* substrate-free HfO<sub>2</sub> film 8 cation layers thick, cut parallel to the (101) plane of the tetragonal P42/nmc crystal, indices based on a 3.6 × 3.6 × 5.2 Å unit cell, F substituted for 4 O per 45 Å² on each face, 2 F per O removed: one-shot HSE06 on r2SCAN+rVV10 orbitals and geometries (remark: not checked against measurements; it may have no barrier to the lower form; only metastable; the k-mesh can miss a band edge) ionization potential (IP) at the face with the higher vacuum level 10.49 eV, ionisation potential referenced to the lower of the two faces' vacuum levels 10.45 eV, higher-vacuum-level-side electron affinity 4.28 eV, electron affinity (E<sub>vac</sub> − E<sub>C</sub>), lower-E<sub>vac</sub> surface 4.24 eV